We ran HSE06 on ScGe2SbS5 (P3m1) and found that its computed band gap is 1.1 eV.
We ran PBE on Zr4Se3Te5 (Pm) (on the lattice of Mo4Se3Te5) and found that its computed band gap is 0.0 eV.
When Hf3TaNb2C6 (P-3m1) (+2.4% biaxial strain in the (11-20) plane, other dimensions held) is calculated with PBE, the computed band gap is 0.0 eV.
When ordered Al<sub>0.25</sub>In<sub>0.75</sub>Bi (P-43m) is calculated with HSEsol, the computed band gap is 0.0 eV.
When MgSnS<sub>2</sub> (P4mm) is calculated with rev-vdW-DF2, the computed band gap is 0.7 eV.
We ran PBE on SnSi2 (I41/amd) and found that its computed band gap is 0.0 eV.
When Nb (columbium) is calculated with LAK, the computed band gap is 0.0 eV. Experimentally, it has a band gap of 0 eV (a metal, no gap).
We ran GW (G0W0@PBE) on fluorite hafnium(IV) oxide and found that its computed band gap is 5.1 eV. When HfO2 (monoclinic, P21/c) is measured, the band gap is 5.8 eV.